## diamond (carbon), substitutional beryllium paired with substitutional aluminum (Be_C–Al_C), charge +1, spin 1, about C3v symmetry, nucleus: C with 4 C at 1.53 to 1.55 Å, 2.42 Å from the atom with the most spin, mean of 3 alike
HSE06 results
isotropic ¹³C hyperfine coupling a: 6.73 MHz
axial ¹³C hyperfine coupling b (A∥ = a + 2b): 2.08 MHz
net spin on the atom (in its Voronoi cell): 0.028 electrons
net s spin on the atom (in its PAW sphere): 0.002 electrons
net p spin on the atom (in its PAW sphere): 0.021 electrons

## ZnF2 (110) surface, ligand transfer F* + SiCl4 → Cl* + SiFCl3, which hands Cl to a top Zn atom (originally bonded to 5 F), 1.65 nm² cell
RPBE//r2SCAN+rVV10 results
remark: r2SCAN+rVV10 missed its lab check on barriers; a more strongly bound state lies off this path
overall barrier (largest rise from any state to a later one, desorption included): 1.04 eV

## atomic N adsorbed on fluorinated bixbyite In2O3(111), with 10.1 F per nm², coverage 0.56 per nm²
r2SCAN+rVV10 results
remark: the gap nearly closes, so it's sensitive to the cell and method; one of several forms of this termination; a bond of the surface opens
nonlocal dispersion term of the adsorption energy: -0.12 eV
zero-point energy change on adsorption: 0.11 eV
highest harmonic wavenumber of the adsorbate: 1488 cm-1

## titanium monoaluminide in #123, self-supporting film (orientation (111), thickness 1.85 nm), indices of the four-atom cell, 8 atomic layers, 300 K, current along [11-2]
PBEsol on rescaled r2SCAN geometries results
remark: not checked against measurements; a lower magnetic state may have been missed; functionals differ widely on its moments
ballistic conductance per width: 12.1 G₀/nm
ballistic conductance per cross-sectional area: 0.508 ×10¹⁵ S/m²
ratio to the bulk's ballistic conductance per area: 0.605
ratio to the bulk's conductivity (at the same constant relaxation time): 0.356
share of the ballistic conductance in the majority spin channel: 53 %

## orthorhombic antimony(III) selenide in #62, bismuth incorporated on the selenium sublattice (Bi_Se), on the 4c site with 3 Sb neighbours at a mean 2.87 Å
r2SCAN+rVV10 results
Bader charge of the Bi atom (defect charge +1): 0.40 e
Bader charge of the Bi atom (defect charge -1): -0.04 e

## vacancy on the Si site near the interface of SiO2 and relaxed Si0.5Ge0.5 (001), 4.9 Å into the Si0.5Ge0.5 from interface 2, at a site bonded to 2 Ge + 2 Si
TASK results
remark: one site in one model; a metastable level in HSE06; a nearby site is lower; a lower state of another sort isn't counted; the same calculation in HSE06 missed its lab check
transition level above valence band of Si0.5Ge0.5 (0/-1): 0.49 eV

## AlN in P63mc, recoiling Al atom, wurtzite structure, bonded to 4 N, 192-atom cell at 0 K, kicked along [-0.73 1 -0.27 -0.28], 43° from pointing at a bonded neighbour, on a line that passes 1.0 Å from the N atom 3.5 Å ahead, one trajectory after a recoil of 88.7 eV
r2SCAN results
remark: not checked against measurements
potential energy over the perfect crystal's (at the trajectory's highest frame): 64.79 eV

## a-In-Ga-O (cation ratio In:Ga = 1:1), nearest metal to an H on metal at an O vacancy holding one H (charge +1)
HSE06 on r2SCAN geometries results
remark: such values missed their lab check; a learned potential made the glass; some sites include a lasting rearrangement of the glass
size of the quadrupole coupling C_Q of ⁷¹Ga (mean over 17 sites where that is Ga): 16.8 MHz
size of the quadrupole coupling C_Q of ⁷¹Ga (lowest of 17 sites where that is Ga): 7.4 MHz
size of the quadrupole coupling C_Q of ⁷¹Ga (highest of 17 sites where that is Ga): 28.3 MHz
scatter (1σ) of the size of the quadrupole coupling C_Q of ⁷¹Ga (over 17 sites where that is Ga): 5.6 MHz
size of the quadrupole coupling C_Q of ⁷¹Ga (mean over the 10 sites where it's bonded to 3 O and 1 H): 17.1 MHz
size of the quadrupole coupling C_Q of ⁷¹Ga (mean over the 7 sites where it's bonded to 4 O and 1 H): 16.4 MHz

## transition state of the gas-phase protolysis Co(EtCp)2 + HCOOH → Co(EtCp)(HCOO) + EtCpH, quartet path; EtCpH: 1-ethylcyclopentadiene
ωB97X-D3(BJ) results
Co-C distance (breaking bond): 2.25 Å
Co-C Mayer bond order (breaking bond): 0.80
H-O distance (breaking bond): 1.26 Å
H-O Mayer bond order (breaking bond): 0.43
Co-O distance (forming bond): 2.02 Å
Co-O Mayer bond order (forming bond): 0.38

## cobalt monoaluminide in #221, under a constant hydrostatic pressure of 4 GPa, in tension along [111], other stresses relaxed, stress and strain counted from the hydrostatic state
PBEsol results
true tensile stress (at 15% tensile strain): 29.6 GPa
true tensile stress (at 17.5% tensile strain): 30.8 GPa
true tensile stress (at 20% tensile strain): 31.6 GPa
true tensile stress (at 22.5% tensile strain): 32.1 GPa
true tensile stress (at 25% tensile strain): 32.3 GPa
true tensile stress (at 27.5% tensile strain): 32.2 GPa

## the reaction W(CO)6(g) + 2 (CH3)3CNH2(g) → W(s) + 11/4 CH3C(CH2)CH3(g) + 3 CO2(g) + N2(g)
rev-vdW-DF2 results
remark: this method missed its lab check, putting depositions too far uphill
electronic reaction energy: -0.05 eV
reaction free energy with each gas at 1 bar (200 °C): -2.66 eV
reaction free energy with each gas at 1 bar (300 °C): -3.15 eV
reaction free energy with each gas at 1 bar (400 °C): -3.65 eV

## lithium fluoride in #225, cleavage along the (100) plane, cut between atomic planes 1.99 Å apart, with Li and F outermost on both sides
PBEsol on rescaled r2SCAN geometries results
remark: not checked against measurements; may be a few % off, from the grid
peak traction (in rigid separation, estimated at r2SCAN's peak opening): 7.30 GPa